[ωB97X] CaVZnF6 (P312): net magnetic moment = 0.3 μB/atom
[HSE12] Sn₆Ga₂Mn (P6̄2m) (remark: not the ground state): net magnetic moment = 0.5 μB/atom
[PBEsol+U] Gd2In (P63/mmc): net magnetic moment = 5.1 μB/atom
[rev-vdW-DF2] ReRbCl₆ (R3̄), with the lattice vectors of CsReCl₆: net magnetic moment = 0.2 μB/atom
[DFT-r2SCAN] InRuBa₂O₆ (Fm3̄m) (remark: not the ground state): net magnetic moment = 0.3 μB/atom
[DFT-HSE06] ZrMnO₃ (R3̄): net magnetic moment = 0.0 μB/atom
[SOGGA11] karelianite (V₂O₃), +2.4% [0001] uniaxial strain: net magnetic moment = 0.5 μB/atom
[SCAN] Fe₃N₂ (I4/mmm), uniaxial ε_[100] = +1.5%, ε_⊥ = 0 (remark: not the ground state): net magnetic moment = 0.0 μB/atom
[DFT (LDA)] Fe₅S₄ (I4/m): net magnetic moment = 1.4 μB/atom
[DFT-PBEsol] Ti2Cu3Ga (P4/mmm), on the lattice of Ti2Ru3Ga: net magnetic moment = 0.1 μB/atom
[DFT-PBEsol] Pt₂Co (Immm), with the lattice vectors of RhPt₂: net magnetic moment = 0.9 μB/atom
[DFT-r2SCAN] Mn₃MgSeSTe₂ (Pm), with the lattice vectors of MgCd₃SeSTe₂: net magnetic moment = 1.9 μB/atom
[DFT-HSE06] MnNaSb (P4/nmm), -1.5% [100] uniaxial strain: net magnetic moment = 0.0 μB/atom
[DFT (LDA)] V3Co6ZnGa2 (Immm): net magnetic moment = 0.4 μB/atom
[DFT-PBEsol] Co₅As (Cmmm): net magnetic moment = 1.0 μB/atom
[HSEsol] InCu₂Co (P4/mmm), with the lattice vectors of PdCu₂In: net magnetic moment = 0.5 μB/atom
[DFT-PBEsol] SnRuCoMn (Pmmm): net magnetic moment = 1.0 μB/atom
[DFT-r2SCAN] Mg3CoMn6O16 (P3m1) (remark: not the ground state): net magnetic moment = 0.8 μB/atom
[DFT-r2SCAN] CuNi₂Fe (P4/mmm): net magnetic moment = 1.0 μB/atom
[DFT-HSE06] GaGd₃O (Pm3̄m), -2.4% [001] uniaxial strain (remark: not the ground state): net magnetic moment = 4.5 μB/atom
[DFT-PBEsol] TaFePbSrO₆ (F4̄3m) (remark: not the ground state): net magnetic moment = 0.5 μB/atom
[DFT-PBEsol] Pb₂MnSc₃ (P3̄m1): net magnetic moment = 0.4 μB/atom
[MS0] AgMn2InTe4 (I-42m), -1.5% biaxial strain in the (001) plane: net magnetic moment = 0.0 μB/atom
[DFT (LDA)] TiAlO3 (R-3): net magnetic moment = 0.2 μB/atom
[DFT-HSE06] VPd3 (Pm-3m), +2.25% uniaxial strain along [111], other dimensions held (remark: not the ground state): net magnetic moment = 0.6 μB/atom
[PBEsol+SOC] Sn₃V (I4/mmm): net magnetic moment = 0.7 μB/atom
[WC] VCoSb (F-43m), at 2.5 GPa: net magnetic moment = 0.3 μB/atom; vs experimental value: VCoSb (C1_b half-Heusler, F-43m) at ambient pressure: saturation moment per atom 0.06 μB
[DFT-PBEsol] PdCoNbSi₂ (I4̄m2): net magnetic moment = 0.0 μB/atom
[DFT-HSE06] Lu2Mn3Fe (R-3m): net magnetic moment = 2.3 μB/atom
[TM] D03 GaFe₃, shear strain of +2.25% between the [001] and [110] directions: net magnetic moment = 1.7 μB/atom
[PBEsol+SOC] Y₂NiSiO₆ (R3̄): net magnetic moment = 0.2 μB/atom
[GAM] Mo₂VTiO₆ (R3), (0001) biaxial strain, ε = +2.4%: net magnetic moment = 0.5 μB/atom